| formula | space group | functional | low-frequency dielectric constant |
|---|---|---|---|
| YGaO3 | Pcca | r²SCAN | 19 |